First-principles data

We ran r2SCAN, for the best-conducting or the mean polarisation on Y3TeSe3 (I4132, cubic) and found that its energy of the first plasmon for the polarisation of highest conductivity or averaged over polarisations is 1.19 eV. We ran r2SCAN+rVV10, for the best-conducting or the mean polarisation on YCu2Ge2 (I4/mmm, tetragonal) (remark: above a zero of ε1 at 0.92 eV that is too damped to count) and found that its energy of the first plasmon for the polarisation of highest conductivity or averaged over polarisations is 16.07 eV. When BaScO3 (Pm-3m, cubic) is calculated with r2SCAN, for the best-conducting or the mean polarisation, the energy of the first plasmon for the polarisation of highest conductivity or averaged over polarisations is 1.40 eV. When Hf5Sn3O (P63/mcm, hexagonal) is calculated with r2SCAN, for the best-conducting or the mean polarisation (remark: above a zero of ε1 at 1.25 eV that is too damped to count), the energy of the first plasmon for the polarisation of highest conductivity or averaged over polarisations is 16.16 eV.